Computed values

- non-crystalline InGaZnO4 carrying 6.9 OH per nm² of surface, surface Ga atom (bonded to 3 O, and to Cl of the adsorbate; 1.1 Å below the adsorbate-free surface's top heavy atom) beside reacted SiH2Cl2 (split into ClH2Si (on O) and Cl (on Ga)), surface coverage 0.86 nm⁻²: HSE06 ΔSCF on r²SCAN+rVV10 geometries (remark: its lab check passed, but had no case like this; one small patch, and a learned potential made the glass; the surface is metastable, as it has a lower form; its calibration, in a metal, may not carry over; other products may be lower) E_B(Ga 2p3/2) (adsorbate-free surface E_vac = 0, calibrated to one experimental line) 1122.55 eV